At the DFT-r2SCAN level, BeO (space group P4₂/mnm) (+1% uniaxial strain along [001], other dimensions held) shows an average nearest-neighbour interatomic distance of 1.623 angstrom, a shortest Be–neighbor distance in the first coordination shell of 1.623 angstrom and a largest Be–ligand distance in the first coordination shell of 1.677 angstrom.
At the r2SCAN+D3(BJ) level, In₄S₃SeTe₂ (space group R3m) (on the lattice of Sb4S3SeTe2) shows an average nearest-neighbour interatomic distance of 2.735 angstrom and a mean first-shell distance at the In site of 2.797 angstrom.
According to DFT-r2SCAN, SrCo2Ge2 (space group I4/mmm) (on the lattice of SrRu2Ge2) has an average nearest-neighbour interatomic distance of 2.565 angstrom and an average distance from the Co site to its 4 nearest neighbors of 2.365 angstrom.
At the DFT-HSE06 level, TiCaO₃ (space group Imma) (on the lattice of CaSnO3) shows an average nearest-neighbour interatomic distance of 2.104 angstrom and an average distance from the Ti site to its 6 nearest neighbors of 2.012 angstrom.
At the DFT-r2SCAN level, ScYSi₂ (space group Amm2) (on the lattice of YScGe2) shows an average nearest-neighbour interatomic distance of 2.712 angstrom and an average distance from the Si site to its 9 nearest neighbors of 2.864 angstrom.
According to DFT-r2SCAN, Al₃Cr₈B (space group P422) (on the lattice of W8Al3B) has an average nearest-neighbour interatomic distance of 2.309 angstrom and an average distance from the Cr site to its 6 nearest neighbors of 2.453 angstrom.
At the DFT-r2SCAN level, ZnRbCsSe (space group F4̄3m) (on the lattice of CsRbZnTe) shows an average nearest-neighbour interatomic distance of 3.815 angstrom and an average distance from the Se site to its 8 nearest neighbors of 3.815 angstrom.
At the DFT-r2SCAN level, Zn₂SeTe (space group R3̄m) (on the lattice of Sn2SeTe) shows an average nearest-neighbour interatomic distance of 2.796 angstrom and an average distance from the Zn site to its 6 nearest neighbors of 3.139 angstrom.
According to DFT-r2SCAN, NbAs (space group I4₁md) (+2.4% biaxial strain in the (100) plane, other dimensions held) has an average nearest-neighbour interatomic distance of 2.665 angstrom, a shortest As–neighbor distance in the first coordination shell of 2.662 angstrom and a largest As–ligand distance in the first coordination shell of 2.676 angstrom.
At the DFT-r2SCAN level, PdKRbBr₄ (space group Pmmm) (+1.12% shear strain between [001] and [100]) shows an average nearest-neighbour interatomic distance of 2.745 angstrom, a shortest Rb–neighbor distance in the first coordination shell of 3.500 angstrom and a largest Rb–ligand distance in the first coordination shell of 3.524 angstrom.
According to DFT-r2SCAN, HfTiIn (space group P4/nmm) (on the lattice of HfZrIn) has an average nearest-neighbour interatomic distance of 2.978 angstrom and an average distance from the Ti site to its 9 nearest neighbors of 3.086 angstrom.
According to DFT-r2SCAN, GaBa₂Si (space group Amm2) (remark: doubtful: two programs disagree under PBEsol) has an average nearest-neighbour interatomic distance of 3.009 angstrom, an a of 4.277 angstrom and an average distance from the Ga site to its 2 nearest neighbors of 2.568 angstrom.